Computed values

Al3PAs2 (space group I-4m2), +2% biaxial strain in the (001) plane | TPSS | energy difference ΔE with respect to the unstrained lattice 6.127 meV atom⁻¹ | average in-plane normal stress (+ tensile, − compressive) 2.177 GPa
BaZnGe (space group P6$_{3}$/mmc, No. 194), +2.4% biaxial strain parallel to (0001), zero out-of-plane strain | r²SCAN (remark: without LO-TO splitting) | top zone-centre optical mode 169 cm^-1